First-principles data

When ErZnAsO in P4/nmm is calculated with HSE (remark: 4f levels left out), the calculated band gap is 1.8 eV.
When CaY2ThTe6 in Fdd2 is calculated with r²SCAN+rVV10, the calculated band gap is 1.2 eV.